DFT results

| Compound | Symmetry | System | Theory | Remark | Surface energy γ [J m⁻²] |
|---|---|---|---|---|---|
| BiIn3Te4 | I4/mmm, No. 139 | (105) face | r2SCAN+rVV10 | - | 0.4 |
| PrRu4B4 | P42/n, No. 86 | (130) face | LDA | - | 2.5 |
| RaZrSe3 | P63/mmc, No. 194 | (10-10) face | r2SCAN+rVV10 | - | 0.4 |
| Ga4SiSe4 | I-4 | (310) surface | r²SCAN | - | 0.6 |
| GaAlS3 | Cc | (201) surface | r²SCAN | - | 0.5 |
| SrCu4Zn2 | Pnma, No. 62 | (011) face | r²SCAN | - | 0.9 |
| LiPtSbS3 | P212121, No. 19 | (011) face | r2SCAN+rVV10 | - | 0.5 |
| Cu2ZnGaSi2P3S3 | P2 | (160) surface | r2SCAN+rVV10 | may be polar | 1.0 |
| ordered Cd0.5Zn0.5I2 | P-43n, No. 218 | (310) face | r²SCAN | - | 0.1 |
| Y4TaN5 | I4/m, No. 87 | (001) face | r²SCAN | - | 1.1 |
| ScZr3N3 | Cm | (001) surface | PBEsol | - | 2.2 |
| Ca3LaHfTaO9 | P21/c | (10-3) surface | r²SCAN | - | 1.2 |
| SnO | R-3, No. 148 | (10-10) face | r²SCAN | - | 0.4 |
| MgBeBN | P-3m1 | (01-13) surface | r²SCAN | - | 1.7 |
| TlBaYSi3O9 | P-1, No. 2 | (010) face | r²SCAN | - | 0.3 |
| NiMn3N4 | Pm-3m, No. 221 | (310) face | r²SCAN | - | 1.4 |